Computed values

| compound | case | functional | remark | result |
|---|---|---|---|---|
| fluorinated wurtzite ZnO(10-10) with 11.9 F/nm² | ligand transfer F* + AlCl(CH3)2 → Cl* + AlF(CH3)2, which hands Cl to a top Zn atom (originally bonded to 4 F and 1 O; already with 1 Cl in place of as many F), 1.34 nm² cell | transition-state theory on rev-vdW-DF2//r2SCAN+rVV10 | r2SCAN+rVV10 missed its lab check on barriers; a higher saddle may lie on the way; a lower path may exist; the products lie above the transition state; the surface is metastable, as it has a lower form | log10 of the surface reaction rate constant in s⁻¹ at 150 °C, from the adsorbed state 11.0; log10 of the surface reaction rate constant in s⁻¹ at 250 °C, from the adsorbed state 11.3; log10 of the surface reaction rate constant in s⁻¹ at 350 °C, from the adsorbed state 11.5 |
| H-covered Si0.5Ge0.5(001)-2×1 | reaction H* + H* → H2(g) (recombinative desorption) at neighbouring atoms of two dimers in one row (Si-H and Si-H), 2.46 nm² cell | transition-state theory on ωB97M-V//r2SCAN+rVV10 | r2SCAN+rVV10 missed its lab check on barriers; one random arrangement of the alloy | log10 of the rate constant in s⁻¹ at 400 °C -6.9; log10 of the rate constant in s⁻¹ at 600 °C -2.1; log10 of the rate constant in s⁻¹ at 800 °C 1.0; log10 of the rate constant in s⁻¹ at 1000 °C 3.1 |
| clean tungsten (110) surface | reaction N2H4 → NH2* + NH2* (dissociative adsorption), 1.13 nm² cell | transition-state theory on r2SCAN+rVV10 | this method missed its lab check on barriers | log10 of the surface reaction rate constant in s⁻¹, starting from the adsorbed state, at 100 °C 9.5; log10 of the surface reaction rate constant in s⁻¹, starting from the adsorbed state, at 200 °C 10.3; log10 of the surface reaction rate constant in s⁻¹, starting from the adsorbed state, at 300 °C 10.9; log10 of the surface reaction rate constant in s⁻¹, starting from the adsorbed state, at 400 °C 11.3 |
| Ge(100)-(2×1), with one H on each dimer atom | etch step (*Ge)2(*GeH)GeH + HF(g) + HF(g) → (*Ge)2(*GeH)GeF + HF(g) + H2(g) (HF replacing H, with a second HF as the proton's relay), 1.28 nm² cell | transition-state theory on HSE06-D3(BJ)//r2SCAN+rVV10 with a CCSD(T) cluster correction | r2SCAN+rVV10 missed its lab check on barriers | log10 k (k in s⁻¹, reaction from the adsorbed state, 25 °C) -10.6; log10 k (k in s⁻¹, reaction from the adsorbed state, 250 °C) -0.7; log10 k (k in s⁻¹, reaction from the adsorbed state, 600 °C) 4.6 |
| amorphous SiO2 with 4.1 OH per nm² | reaction O-H* + (O)2WF4* → (O)3WF3* + HF (later ligand exchange; following O-H* + WF6 → O-WF5* + HF and then O-H* + O-WF5* → (O)2WF4* + HF; the grafted W is bonded to two O of the surface), 1.45 nm² cell | transition-state theory on HSE06-D3(BJ)//r2SCAN+rVV10 | r2SCAN+rVV10 missed its lab check on barriers; a higher saddle may lie on the way; may be largely strain; one patch of a glass that a learned potential made | log10 of the rate constant in s⁻¹ at 100 °C -16.7; log10 of the rate constant in s⁻¹ at 200 °C -10.6; log10 of the rate constant in s⁻¹ at 300 °C -6.7; log10 of the rate constant in s⁻¹ at 400 °C -4.0 |
| AlN(10-10) with NH2 on every surface Al and H on every surface N, one per atom | reaction N-AlEt2* + NH3 → N-AlEt(NH2)* + C2H6 (co-reactant's ligand exchange; following N-H* + AlEt3 → N-AlEt2* + C2H6; the grafted Al is bonded to one N and one NH2 of the surface), 0.93 nm² cell | transition-state theory on HSE06-D3(BJ)//r2SCAN+rVV10 | r2SCAN+rVV10 missed its lab check on barriers; a higher saddle may lie on the way | log10 of the surface reaction rate constant in s⁻¹, starting from the adsorbed state, at 300 °C -0.2; log10 of the surface reaction rate constant in s⁻¹, starting from the adsorbed state, at 400 °C 1.6 |
| Nb(110) with 0.8 F/nm² on the terrace | etch step *NbOF2 + *F → NbOF3(g) (the Nb is an adatom, and takes F from the terrace), 1.23 nm² cell | transition-state theory on r2SCAN+rVV10 | not checked against measurements; its electronic state is in doubt; the products lie above the transition state; the saddle may be that of another motion | log10 of the rate constant for crossing the barrier (in s⁻¹) at 25 °C 3.3; log10 of the rate constant for crossing the barrier (in s⁻¹) at 250 °C 7.4; log10 of the rate constant for crossing the barrier (in s⁻¹) at 600 °C 9.6 |
| GaN(0001)-2×2, N adatom structure, H-covered | reaction CH3(g) + H* → CH4(g) (abstraction by a radical) at a surface N adatom, 1.05 nm² cell | transition-state theory on ωB97M-V//r2SCAN+rVV10 | r2SCAN+rVV10 missed its lab check on barriers; a higher saddle may lie on the way; an electron probably moves on adsorption; the barrier may be largely the molecule's release from another site; the surface has already gained unpaired spins | log10 of the surface reaction rate constant in s⁻¹, starting from the adsorbed state, at 700 °C 5.7; log10 of the surface reaction rate constant in s⁻¹, starting from the adsorbed state, at 900 °C 7.1; log10 of the surface reaction rate constant in s⁻¹, starting from the adsorbed state, at 1100 °C 8.0 |